{"formula": "(101) surface of α-cristobalite SiO2 with a single-silanol density of 4.9 nm⁻²", "case": "etch step (*O)3SiF + HF(g) → (*O)2SiF2 + *OH (HF breaking the Si-O back bond; biaxially strained by -4%), supercell cross-section 1.50 nm²", "xc": "HSE06-D3(BJ)//r2SCAN+rVV10 with a CCSD(T) cluster correction", "remark": "not checked against measurements", "adsorption energy E_ads before reaction (negative = exothermic) [eV]": -0.64, "energy of reaction (infinitely separated reactants to product) [eV]": 0.31}